First-principles data

DFT (r2SCAN) predicts that NbTa3As2P2 (Cm) has an E_form of -0.84 eV per atom.

GAM predicts that Co2Rh2Mo3Ta (Fmm2) has an E_form of 0.01 eV per atom.

DFT (LDA) predicts that ordered Ta0.5Nb0.5S2 (C2/m) (remark: doubtful: it includes the strain energy of another functional's geometry) has an E_form of -1.34 eV per atom.

DFT (r2SCAN) predicts that SnO2 (Fd-3m) has an E_form of -1.63 eV per atom. Experimentally, SnO2 (tetragonal, P42/mnm) has a formation enthalpy of -581 kJ/mol (293 K).

MS-PBEl predicts that Zn5Sc6Si (Cmmm) (remark: doubtful: it includes the strain energy of another functional's geometry) has an E_form of -0.44 eV per atom.

MACE-MPA-0 (machine-learned potential) predicts that SnCd2GeP2As2 (C2) has an E_form of -0.10 eV per atom.

PET-OMAD-S (machine-learned potential) gives AlTaCu10Ag2Rh2 (Fmm2) an E_form of 0.05 eV per atom.

rVV10 gives TiZr2S6 (C2/m) an E_form of -1.60 eV per atom.

DFT (PBEsol) predicts that Y2ScAg (P4/mmm) has an E_form of -0.12 eV per atom.

PET-MAD-S 1.6 (machine-learned potential) gives SnWNbS6 (Cm) (remark: doubtful: it includes the strain energy of another functional's geometry) an E_form of -0.71 eV per atom.

PET-OMat-S (machine-learned potential) predicts that Tl2TeCl4Br2 (I4/m) has an E_form of -0.94 eV per atom.

DFT (r2SCAN) gives Mg4Ag5Zn (P4/mmm) an E_form of -0.18 eV per atom.

SevenNet-0 (machine-learned potential) predicts that Sc2Ge2O7 (P21/c) has an E_form of -2.58 eV per atom.

OFR2 predicts that Ti7Cr6 (R-3m) (remark: doubtful: it includes the strain energy of another functional's geometry) has an E_form of 0.04 eV per atom.

DFT (r2SCAN) predicts that ordered Hf2.5Zr0.5Se4 (P1) has an E_form of -1.39 eV per atom.

MACE-MPA-0+D3(BJ) (machine-learned potential) predicts that MoKCs2Br4Cl2 (I4/mmm) has an E_form of -1.65 eV per atom.

rMS-RPBEl gives SnAuSb (Pbca) (remark: doubtful: it includes the strain energy of another functional's geometry) an E_form of -0.20 eV per atom.

hybrid DFT (HSE06) gives GdSeO3Cl (Pnma) (remark: doubtful: it includes the strain energy of another functional's geometry) an E_form of -2.07 eV per atom.

mBEEF predicts that Ga2ZnPd2Y (P-3m1) (remark: doubtful: it includes the strain energy of another functional's geometry) has an E_form of -0.79 eV per atom.

SevenNet-0 (machine-learned potential) gives KV2Br5Cl (Cm) an E_form of -1.28 eV per atom.

hybrid DFT (HSE06) predicts that LaMg8Sb6 (R-3) (remark: doubtful: it includes the strain energy of another functional's geometry) has an E_form of -0.59 eV per atom.

PET-OMAD-S (machine-learned potential) gives Pb8S2Te5Se (P2/m) an E_form of -0.42 eV per atom.

BEEF-vdW predicts that Al8Nb4ZrHf (P4/mmm) has an E_form of -0.39 eV per atom.

MACE-MPA-0 (machine-learned potential) gives U2SbAsSe2 (P2_1/m) an E_form of -0.87 eV per atom.